Crystal & Space group & System & Method & Remark & Result \\
\hline
gas-phase reaction InCl2(SMe) → InCl2 + SMe & - & - & a collision-limit estimate on ωB97M(2)//PBE0-D3(BJ) & not checked against measurements & log10(k∞,max/s⁻¹) at 200 °C -12.0; log10(k∞,max/s⁻¹) at 300 °C -6.6; log10(k∞,max/s⁻¹) at 400 °C -2.9 \\
CO on clean NiAl(110) & - & coverage 1.08 × 10¹⁴ cm⁻², molecular state & RPBE & the same calculation in r2SCAN+rVV10 missed its lab check & adsorption energy (negative if bound) -0.96 eV \\
AlYGe & #63 & r2SCAN-optimized geometry with lattice parameters a < c < b & r²SCAN + spin-orbit coupling + Boltzmann transport with a constant mean free path & not checked against measurements & Δρ$_⊥$/ρ$_0$ (orbital, averaged over three axes, Bλ = 100 T·nm) 1.6 %; Δρ$_⊥$/ρ$_0$ (orbital, averaged over three axes, Bλ = 1000 T·nm) 40 %; orbital Δρ/ρ (B ∥ I, three-axis average, Bℓ = 100 T nm) 0.54 %; orbital Δρ/ρ (B ∥ I, three-axis average, Bℓ = 1000 T nm) 14 % \\
substitutional Al on Ni sites at the NiAl(110)/O-terminated α-quartz SiO$_2$(0001) coincidence interface & - & 1.74 nm² per antisite atom, 15:8 surface unit cells, rotation angle 30°, misfit strains of 2.9% and 0.8% taken up by SiO$_2$ & RPBE & not checked against measurements; an idealized interface, with no sites tried inside the SiO2; the partner has distorted & minimum segregation energy over all sites, relative to a substitutional site in bulk NiAl (negative if bound) -2.41 eV \\